ωB97M-V//ωB97X-D3(BJ) run on the gas-phase dissociation AlMe2(OPh)⁻ → AlMe(OPh)⁻ + CH3 (remark: not checked against measurements) finished: dissociation energy at 0 K = 2.27 eV
ωB97M-V//ωB97X-D3(BJ) run on gas-phase dissociation GaEt3⁻ → GaEt2 + C2H5⁻ (remark: not checked against measurements; the ion is at best metastable) finished: dissociation energy at 0 K = 3.15 eV
ωB97M-V//ωB97X-D3(BJ) run on gas-phase dissociation HfCp⁺ → Hf⁺ + Cp (remark: not checked against measurements; a ground state's spin is unsure; spin-contaminated; an atom's spin-orbit lowering may be too small) finished: dissociation energy at 0 K = 4.68 eV
ωB97M-V//ωB97X-D3(BJ) run on gas-phase dissociation SiCl2(NHMe2)⁺ → SiCl2⁺ + HNMe2 (remark: not checked against measurements) finished: dissociation energy at 0 K = 3.23 eV